First-principles data

Al(iPr-amd)I2 adsorbed on Al/Cu-terminated η2-CuAl(001) (axes b < c < a) (iPr-amd: N,N'-diisopropylacetamidinate) was studied in r²SCAN+rVV10//rev-vdW-DF2 (remark: the same calculation in rev-vdW-DF2 missed its lab check on binding energies; some starts fell apart, so it may be short-lived), where its harmonic ΔG_ads at 200 °C, 10 Pa equals -0.47 eV, its harmonic ΔG_ads at 300 °C, 10 Pa equals -0.14 eV and its harmonic ΔG_ads at 400 °C, 10 Pa equals 0.18 eV.

the aqueous cleavage of the Si-C bond of SiF3-CH2SiH3 (a cluster model of SiC or SiCO) by water (helped by ethylenediamine) (associative attack at 1 molar etchant, with 3 more water molecules included explicitly) was studied in r²SCAN-D4/SMD//B3LYP-D4 (remark: this method missed its lab check), where its Gibbs energy of activation at 25 °C taken as the largest increase from the reactants or any preceding minimum equals 124.8 kJ/mol and its log10 of the per-bond transition state theory rate in s⁻¹ at 25 °C in 1 M etchant equals -9.1.

Within LDA, terbium-doped ZrO2 in the polar Pca2_1 phase, Tb on 12.5% of cation sites with compensating V_O on 3.12% of O sites (stress-free, Zr28Tb4O62 SQS supercell, one configuration) (remark: a more distorted form of the stress-free polar phase is lower) is found to have a mean static k value at fixed strain of 29.4, an εaa(0) at fixed strain, a being the long axis of 20.7, a b-axis static k value at fixed strain of 26.3 and an ε33^S (static, polar axis c) of 41.1.

Within HISS, Te on O's site in wurtzite ZnO (P63mc) (net spin 1 μB at charge +1 and 0 μB at charge 0) (remark: such values missed their lab check) is found to have a Franck–Condon relaxation energy in charge state +1 after a vertical transition from charge state 0 of 0.69 eV, a Huang–Rhys S of the final charge state +1 after a vertical transition at the geometry of charge state 0 of 23, an effective phonon energy ħΩ in charge state +1, along the +1/0 configuration coordinate of 23 meV, a Franck–Condon relaxation energy in charge state 0 after a vertical transition from charge state +1 of 0.74 eV, a Huang–Rhys S of the final charge state 0 after a vertical transition at the geometry of charge state +1 of 23 and an effective phonon energy ħΩ in charge state 0, along the +1/0 configuration coordinate of 26 meV.

Within HSE06, Be incorporated on the Al sublattice in α-alumina (#167) (net magnetization 3 μB (q = +2), 2 μB (q = +1)) (remark: the spin is unsure; such barriers missed their lab check, and real ones can be far lower) is found to have a height of the crossing point above the initial-state minimum in the configuration coordinate diagram, hole capture at q = +1 of 0.14 eV.

the Si-Ge oxidation reaction of Si(GeH3)(SiH3)(OH)-GeH3 (a molecular model of SiGe) with aqueous peroxyacetic acid (reactants plus 3 explicit H2O, etchant conc. 1 M, multistep oxidative route) was studied in r²SCAN-D4/SMD//B3LYP-D4 (remark: this method missed its lab check), where its ΔGRC relative to isolated reactants (T = 25 °C) equals 18.7 kJ/mol, its free energy of TS1 with respect to the isolated reactants at 25 °C (Si–O formation with 2 H transfers) equals 63.6 kJ/mol, its G(adduct intermediate) − G(separated reactants) at 25 °C equals 55.9 kJ/mol and its Gibbs free energy change from the free reactants to the second transition state (Ge–O bond forms as the Si–Ge and O–O bonds break) at 25 °C equals 48.2 kJ/mol.

the gas-phase oxygen transfer Ir(hfac)(CO)2 + N2O → IrO(hfac)(CO)2 + N2 (hfac: hexafluoroacetylacetonate) was studied in transition-state theory with Eckart tunneling on r²SCAN-D4//ωB97X-D3(BJ) (remark: the same calculation in ωB97M-V missed its lab check on rates; a far lower saddle may exist), where its log₁₀ of the rate coefficient in cm³ molecule⁻¹ s⁻¹ at 100 °C in the high-pressure limit equals -36.7, its log₁₀ of the rate coefficient in cm³ molecule⁻¹ s⁻¹ at 200 °C in the high-pressure limit equals -31.7, its log₁₀ of the rate coefficient in cm³ molecule⁻¹ s⁻¹ at 300 °C in the high-pressure limit equals -28.5 and its log₁₀ of the rate coefficient in cm³ molecule⁻¹ s⁻¹ at 400 °C in the high-pressure limit equals -26.2.

interstitial H near the interface of Si3N4 on Si(111) (3.1 Å into the amorphous Si3N4 from interface 2, bonded to 2 Si at charge +1, bonded to 1 Si at charge -1) was studied in HSE06 (remark: one site in one model; the H stays a proton, with its electrons on the stack's own atoms; this method missed its lab check), where its A_iso(29Si) of the atom with the highest spin population, q = 0 equals -666.2 MHz.

aqueous [Zr(C6H10NO4)(OH)(H2O)2] (capped octahedral, singlet, ligand bound by 2 alcohol O, 1 amine N and 1 carboxyl O; ligand, in any protonation state: bicinate) was studied in B3LYP-D4/C-PCM with no outer waters, where its O-H bond distance (most positive H) equals 0.971 Å, its ZPE equals 604.5 kJ/mol and its coordination number of zirconium equals 7.

The O vacancy paired with an interstitial H atom in tetragonal strontium titanate (q = +1, on O with 2×Ti at 1.96 Å and 4×Sr at 2.67–2.85 Å) was studied in r2SCAN (remark: the H fills the vacancy), where its Bader charge of one Sr atom 4.8 Å from the defect center equals 1.63 e and its avg. Bader charge (2 O sites, 5.5 Å from defect center) equals -1.29 e.

the decomposition of surface-bound MoOCl4 to surface-bound MoOCl3 and Cl on Mo(321) with 5.4 coadsorbed Al atoms per nm² (in-plane cell area 1.11 nm²) was studied in harmonic transition-state theory on RPBE//rev-vdW-DF2 (remark: an adsorbed state may be short-lived; it may split as it lands; may be too fast, as any rise to the separated fragments isn't counted), where its decadic logarithm of the forward rate coefficient in s⁻¹ at 200 °C equals 12.9, its decadic logarithm of the forward rate coefficient in s⁻¹ at 300 °C equals 12.9 and its decadic logarithm of the forward rate coefficient in s⁻¹ at 400 °C equals 12.8.

substitutional Mn at a lattice site 0.8 Å below the stepped Ru(10-15) surface was studied in rev-vdW-DF2 (remark: its moment differs between functionals, so its structure may too), where its change in the slab's magnetic moment equals 2.1 μ_B.